Computed values

We ran RPBE on the jump of one solute Cu atom into a neighboring Nb vacancy in Nb (space group Im-3m) (2.86 Å jump with fractional vector 0.5, 0.5, 0.5) (remark: not checked against measurements) and found that its energy barrier is 0.78 eV.